First-principles data

Crystal, Case, Theory, Remark, Reverse barrier (from the adsorbed products) [eV]
"Si(100)-(2×1), with one OH and one H on each dimer, and every OH on the same side of the row", "etch step (*Si)2(*SiH)Si(OH) + HF(g) + HF(g) → (*Si)2(*SiH)SiF + HF(g) + H2O(g) (HF replacing OH, with a second HF as the proton's relay), 1.18 nm² cell", RPBE//r2SCAN+rVV10, r2SCAN+rVV10 missed its lab check on barriers; a barrierless path may exist; a higher saddle may lie on the way; the saddle covers only a later part of the step; the saddle covers only part of the step, 0.65